Simulation summary

## CaPd₂InGa, film, in (100) orientation,, approximately 9 Å thick, indexed in the ordered unit cell, with Si on the outermost Ga sites
DFT-PBEsol results
mean density of states in a window of roughly ±0.2 eV centred on EF: 0.506 states/eV per atom

## Ni2AuIn (I-4m2), (100) surface, 3.8 Å film
DFT (LDA) results
mean density of states in a window of roughly ±0.2 eV centred on EF: 1.310 states/eV per atom
spin polarization near EF: -53.75 %
maximum local spin moment: 0.363 μB

## TiPd₂Zn (I4/mmm), zirconium at the titanium position, 1 out of 8
optPBE-vdW results
remark: doubtful: it includes the strain energy of another functional's geometry
ΔE_sub: -0.18 eV

## YPdZn₄ (F4̄3m), iron at the palladium position, 1 out of 4
DFT-r2SCAN results
mean density of states in a window of roughly ±0.4 eV centred on EF: 0.397 states/eV per atom
spin polarization near EF: 7.86 %
net spin magnetic moment per cell: 1.353 μB
maximum local spin moment: 2.690 μB

## CsK₂InBr₄ (I4/mmm)
DFT-PBEsol results
C33: 37.79 GPa
C44: 3.52 GPa
highest Γ-point phonon frequency of the simulation cell: 121.6 cm-1
ν (Hill average): 0.313
longitudinal sound speed in the polycrystalline material: 2.655 km s⁻¹
transverse wave speed cT in a polycrystalline solid: 1.384 km s⁻¹

## PdCoO₂ delafossite, sodium at the palladium position, 1 out of 7
vdW-DF2 results
ΔE_sub: -1.07 eV

## hexagonal InGaO₃, palladium at the indium position, 1 out of 8
DFT-r2SCAN results
unit-cell edge length a: 3.318 Å
c lattice constant: 12.04 Å
average distance from the dopant site to its 6 nearest neighbors: 2.140 Å
atomic volume change ΔΩ/Ω0: -0.629 %

## orthorhombic SrSnO3 (Pnma), In substituting for Sn, 12.5% In
DFT-HSE06 results
calculated width of the largest electronic gap close to EF: 3.598 eV
calculated HOMO-LUMO gap: 0.000 eV
measured: undoped SrSnO3 (Pnma): band gap 3.93 eV

## ordered Cd₀.₈Zn₀.₂S₀.₈Te₀.₂ (Cm), neutral sulfur vacancy (site 4 of 4), 30-atom supercell, elemental reference states
DFT-r2SCAN results
formation energy: 3.40 eV

## LuTaO₄ (P2/c), rhodium at the lutetium position, 1 out of 4
DFT-HSE06 results
remark: doubtful: the result may have an error that comes from the set-up or the analysis
average distance from the dopant site to its 8 nearest neighbors: 2.341 Å

## V₇Mo₂ (C2/m), (100) slab, 17.9 Å thick film
DFT-r2SCAN results
surface formation energy: 3.05 J/m^2

## Ga₃SeS₂ (Cm), freestanding sheet, N = 2 layers
rVV10 results
cleaving energy: 0.34 J/m^2

## LiNbIrAl (F4̄3m), (110) slab, 8.6 Å thick film
vdW-DF3-opt2 results
remark: doubtful: it includes the strain energy of another functional's geometry
surface formation energy: 2.36 J/m^2

## Mg₂Zn₃Ga₄ (Fmmm), cadmium at the gallium position, 1 out of 16
DFT-PBEsol results
mean density of states in a window of roughly ±0.4 eV centred on EF: 0.335 states/eV per atom

## Ba₂Sr₂Ca₃ (R3̄m), neutral antisite strontium on the calcium sublattice (next to 2 Ba and 6 Sr), 28 atoms/cell
r2SCAN+SOC results
mean density of states in a window of roughly ±0.4 eV centred on EF: 1.384 states/eV per atom

## ScHf₂Rh₄Zn (R3̄m), (101̄0) slab, 5.2 Å thick film
DFT-HSE06 results
calculated bandgap energy: 0.00 eV

## ZnSiP2 (C2)
DFT-r2SCAN results
V/N: 18.9 A^3/atom

## ScFe₆Ge₆ (P6/mmm)
DFT-PBEsol results
remark: not the ground state
net magnetization: 0.58 μ_B/atom

## ZrPo (P63/mmc), (10-10) surface, 16.3 Å film
HSE03 results
mean density of states in a window of roughly ±0.2 eV centred on EF: 0.540 states/eV per atom

## K₂NiCl₄ (I4/mmm)
DFT-PBEsol results
mean density of states in a window of roughly ±0.2 eV centred on EF: 0.246 states/eV per atom
spin polarization near EF: 8.77 %
maximum local spin moment: 0.169 μB

## AuCu2Sn3 (R-3), (11-20) surface, 10.9 Å film
DFT-r2SCAN results
average nearest-neighbour interatomic distance: 2.601 Å
slab thickness d between the centres of the outermost atoms: 9.476 Å
min. internuclear distance: 2.519 Å

## BaSrCdPBi (Cmc2₁), (110) slab, 13.3 Å thick film
HISS results
calculated lowest direct band-gap energy E_dir: 1.091 eV

## Y₂SiS (I4₁/amd), (110) slab, 9.9 Å thick film
r2SCAN+SOC results
vacuum work function: 3.72 eV

## HfNbTi₃C₅ (I4mm), (110) slab, 6.6 Å thick film
HSE12s results
remark: doubtful: it includes the strain energy of another functional's geometry
surface formation energy: 1.75 J/m^2

## Pd₃In (Pm3̄m)
HSE12s results
calculated bandgap energy: 0.00 eV

## CaGeO₃ perovskite (Pnma), vanadium at the germanium position, 1 out of 8
r2SCAN-L results
net spin magnetic moment per cell: 1 μB
maximum local spin moment: 0.921 μB

## CuCd₆InO₈ (P4̄2m), gallium at the cadmium position (site 3 of 3), 1 out of 12
DFT-r2SCAN results
mean density of states in a window of roughly ±0.4 eV centred on EF: 0.207 states/eV per atom
net spin magnetic moment per cell: 0.115 μB
maximum local spin moment: 0.068 μB

## Zr₂N (I4₁/amd), (101) slab, 8.1 Å thick film
vdW-DF results
mean density of states in a window of roughly ±0.2 eV centred on EF: 1.014 states/eV per atom

## IrPt₈ (I4/mmm), (110) slab, 11.7 Å thick film
r2SCAN+SOC results
remark: doubtful: it includes the strain energy of another functional's geometry
surface formation energy: 1.99 J/m^2

## O3-NaTiS2 (R-3m), neutral H interstitial, 28-atom cell, from the pure elements
AM05 results
remark: doubtful: it includes the strain energy of another functional's geometry
formation energy: 1.00 eV

## La₃RhIn₄ (Im3̄m)
DFT-r2SCAN results
calculated bandgap energy: 0.00 eV

## InGaZnO₄ (R3m), neutral interstitial nitrogen atom, 28 atoms/cell
RS-DDH results
calculated width of the largest electronic gap close to EF: 2.027 eV
calculated HOMO-LUMO gap: 2.027 eV
net spin magnetic moment per cell: 1 μB
maximum local spin moment: 0.540 μB
measured: undoped InGaZnO4 (R-3m): band gap 3.5 eV (single crystal)